First-principles data

1. monoclinic Pt4PdMn [C2/m]: HSE06 hybrid DFT (remark: not the ground state) net spin moment 1.0 Bohr magnetons per atom